Calculated properties

N on O's site next to Ta on Zr's site in monoclinic ZrO2 [P21/c] (charge +1, spin 1/2, on the O site with 3 Zr at a mean 2.09 Å, about C1 symmetry, nucleus: Zr with 6 O at 2.06 to 2.25 Å and 1 N at 2.18 Å, 2.18 Å from the atom with the most spin) was studied in r2SCAN on HSE06 geometries (remark: hardly checked against measurements for such a metal; this charge is never the stable one; the isotropic part is numerically unsure by about 3 MHz; the isotropic part lacks core polarization; in a test radical the isotropic part was over 25% off the all-electron value), where its a_iso(⁹¹Zr) equals 12.9 MHz.
The Sc_Hf–N_O center in HfZrO4 [No. 7] (polar orthorhombic phase, Hf and Zr in alternate (001) planes, charge +1, spin 1/2, on the O site with 2 Hf and 1 Zr at a mean 2.11 Å, about C1 symmetry, nucleus: Zr with 7 O at 2.04 to 2.44 Å, 3.25 Å from the atom with the most spin) was studied in DD-PBE0 on HSE06 geometries (remark: the isotropic part is numerically unsure by about 3 MHz; the isotropic part lacks core polarization), where its a_iso(⁹¹Zr) equals -13.4 MHz.
Zr on Al's site next to interstitial H in wurtzite AlN [P63mc] (charge +1, spin 1/2, about Cs symmetry, nucleus: Zr with 5 N at 2.04 to 2.90 Å and 1 H at 2.09 Å, part of the defect, 2.09 Å from the atom with the most spin) was studied in HSE06 (remark: this charge is never the stable one; the isotropic part is numerically unsure by about 3 MHz; the isotropic part lacks core polarization), where its a_iso(⁹¹Zr) equals 15.2 MHz.